compound & symmetry & theory & remark & lowest q = 0 optical phonon frequency ν_opt (minus sign if imaginary) [cm-1] \\
\hline
intermetallic CaCuBi & P-62m, hexagonal & PET-MAD-S 1.6 (machine-learned potential) & - & 44.18 \\
intermetallic CaPd2NiGa4 & R-3m, rhombohedral & PET-OMat-S (machine-learned potential) & - & 49.81 \\
intermetallic FeGa2Al6 & P-62m, hexagonal & DFT-PBEsol & - & 93.65 \\
intermetallic V5Pd7 & C2/m, monoclinic & PET-OMat-S (machine-learned potential) & - & 75.74 \\
intermetallic CoNi2Zn & P4/mmm, tetragonal & DFT-PBEsol & - & 146.8 \\
PbCs2F2Cl2 & I4/mmm, tetragonal & PET-MAD-S 1.6 (machine-learned potential) & - & 39.54 \\
Hf4GePN2 & P-6m2 & PET-MAD-S 1.6 (machine-learned potential) & - & 81.96 \\
ordered SrSe0.8Te0.2 & I4/m, tetragonal & DFT-PBEsol & - & 62.70 \\
Ag3Al5 & P4/mmm & EAM (force field) & - & 54.85 \\
rubidium iridium oxide (Rb4IrO4) & I4/m, tetragonal & DFT-PBEsol & not the ground state & 72.65 \\
Al4PAsSb2 & P3m1 & DFT-PBEsol & - & 39.69 \\
Ti2NbZn3 & P4/mmm & PET-MAD-S 1.6 (machine-learned potential) & - & 99.11 \\
SnPb4S4Se & Imm2, orthorhombic & DFT-PBEsol & - & -72.68 \\
intermetallic MnAu6Ag2 & C2/m, monoclinic & DFT-PBEsol & - & 49.08 \\
bismuth selenide (Bi5Se8) & F-43m, cubic & DFT (LDA) & - & 26.81 \\
Y7Pd2S2 & Imm2 & PET-OMat-S (machine-learned potential) & - & 61.51 \\
intermetallic Pt5Cu4 & I4/mmm, tetragonal & MACE-MPA-0 (machine-learned potential) & - & 78.42 \\
scandium iridium oxide (Sc3IrO) & R-3c, rhombohedral & SevenNet-0 (machine-learned potential) & - & 14.09 \\
intermetallic Sr2Cu & Pnma, orthorhombic & MACE-MPA-0 (machine-learned potential) & - & 24.48 \\
intermetallic Mg4La5Al & P4/mmm, tetragonal & DFT-PBEsol & - & 44.79 \\
intermetallic Hf2Au8Zn & Immm, orthorhombic & DFT-PBEsol & - & -34.68 \\
intermetallic MnFe2Ga & Immm, orthorhombic & DFT-PBEsol & - & 118.7 \\
Ti2GaSi3 & Amm2 & PET-OMAD-S (machine-learned potential) & - & 139.2 \\
Zn2Ge3O8 & C2/m, monoclinic & rigid-ion Morse (force field) & - & 152.9 \\
intermetallic Pt2Pd3Zn2 & C2/m, monoclinic & MACE-MPA-0 (machine-learned potential) & - & 75.74 \\
SnGe4S2Se3 & R3m, rhombohedral & DFT-PBEsol & - & 45.50 \\
beryllium silver tin sulfide (BeAg2SnS4) & I-42m, tetragonal & DFT-PBEsol & - & 50.69 \\
Ir2Co2NiAl5 & P2/m & PET-OMat-S (machine-learned potential) & - & 106.2 \\
intermetallic Ti3Rh & Cmcm, orthorhombic & DFT-PBEsol & - & 136.3 \\
intermetallic MnFe3PtPd & Pmm2, orthorhombic & DFT-PBEsol & doubtful & 78.28 \\
intermetallic Rh4PdAl5 & P4/mmm, tetragonal & SevenNet-0 (machine-learned potential) & - & 56.50 \\
intermetallic Ba2CaAu & R3m, rhombohedral & DFT-PBEsol & - & 25.36 \\